compound  symmetry  case  functional  conduction band minimum below the vacuum level [eV]
Ag2TeI6  P-31m  sheet, 4 layers  r²SCAN  4.4
SrZn₂P₂(1 0 1) surface  #139  11.2 Å film  TM  3.7